DFT results

InGaZnO₄ with an amorphous structure, O atom (bonded to 1 In, 1 Ga and 2 Zn; 3.83 Å from the defect) at interstitial H (charge -1; as H on metal; nearest metals Ga at 1.8 Å, In at 2.0 Å, Zn at 2.3 Å, Ga at 2.9 Å and In at 3.2 Å) / LAK on r²SCAN geometries (remark: such values missed their lab check; a learned potential made the glass; usually not the lowest form at this charge; includes a lasting rearrangement of the glass) / ¹⁷O C_Q: -1.03 MHz